Computed values

Within GGA-PBE, Sb_Mg (site 1 of 2) in ordered Mg0.75Zn0.25O (space group Cmmm) (16.7% antimony-substituted, -1% equibiaxial strain in (001) ∥ cubic {110}) is found to have a calculated widest gap near the Fermi level of 0.500 eV and a calculated gap between filled and empty levels of 0.000 eV.